PET-OMat-S (machine-learned potential) gives TaSiC₂ in R3m, No. 160 a formation energy of 0.1 eV/atom.
GGA-PBEsol predicts that the (11-20) surface of AlB2-type TaB2 in P6/mmm (7.7 Å film) has a mean distance to the nearest neighbour of 1.976 Å, a distance between the film's outermost nuclei of 6.196 Å and a shortest distance between two atoms of 1.745 Å.